First-principles data

## SnSiC2 (P63mc), -1.6% biaxial strain in the (0001) plane
PET-OMAD-S+D3(BJ) (machine-learned potential) results
remark: without LO-TO splitting
highest phonon wavenumber at q = 0 (without LO–TO splitting): 897 cm⁻¹